[r²SCAN+rVV10] (010) facet of polar orthorhombic Hf0.5Zr0.5O2 (space group Pca21), polar axis c, with water at a chemical potential of -1.5 eV from a free molecule's energy at 0 K, lowest termination found (remark: not checked against measurements): water coverage = 7.5 H2O per nm²